{"compound": "Ca₃Hg₃As₂P", "space_group": "No. 174", "method": "PET-MAD-S 1.6 (machine-learned potential)", "remark": "doubtful: the cell and its end members may not have kept one structure", "mixing energy relative to CaHgP and CaHgAs in the P-62m structure [meV atom⁻¹]": -3.799}